Computed values

monoclinic SnHgAg₂Te₃S (Cm) by r²SCAN+rVV10 => mass density 6.44 g/cm3, energy relative to competing phases 46 meV/atom, E_coh 2.81 eV per atom
BSb3N (P321) by DFT (r2SCAN) => mass density 5.64 g/cm3, energy relative to competing phases 23 meV/atom, E_coh 4.25 eV per atom, density of states at the Fermi energy 0.21 per eV per atom
hexagonal Er₅Si₃ (P6₃/mcm) by r²SCAN+rVV10 => mass density 8.22 g/cm3, density of states at the Fermi energy 0.47 per eV per atom [experiment: density 8.267 g/cm³ (X-ray)]
LiSi3B6 (Cmce) by DFT (r2SCAN) => mass density 2.35 g/cm3, energy relative to competing phases 31 meV/atom, E_coh 5.42 eV per atom
trigonal SnGeSiO₆ (P312) by DFT (r2SCAN) => mass density 6.06 g/cm3, energy relative to competing phases 63 meV/atom, E_coh 5.38 eV per atom
monoclinic SrO₂ (C2/c) by rev-vdW-DF2 => mass density 4.51 g/cm3, energy relative to competing phases -119 meV/atom [experiment: SrO2 (I4/mmm): density 4.78 g/cm³]
triclinic VCsSe₂ (P-1) by DFT (r2SCAN) => mass density 4.09 g/cm3, energy relative to competing phases 33 meV/atom, E_coh 3.81 eV per atom
CsGaBr4 (Pna21) by DFT (r2SCAN) => mass density 3.70 g/cm3, energy relative to competing phases -125 meV/atom, E_coh 2.90 eV per atom
antiperovskite InLu₃N (Pm-3m) by DFT (r2SCAN) => mass density 10.75 g/cm3, energy relative to competing phases -67 meV/atom, E_coh 5.18 eV per atom, density of states at the Fermi energy 0.37 per eV per atom
CsCl-type WTa by revTPSS => mass density 18.37 g/cm3, density of states at the Fermi energy 0.76 per eV per atom
Co4PtGa5 (R-3m) by DFT (r2SCAN) => mass density 9.77 g/cm3, energy relative to competing phases 53 meV/atom, E_coh 4.13 eV per atom, density of states at the Fermi energy 0.44 per eV per atom
orthorhombic AlLaN₂ (Pbca), spin-restricted by DFT (r2SCAN) => mass density 5.66 g/cm3, E_coh 5.70 eV per atom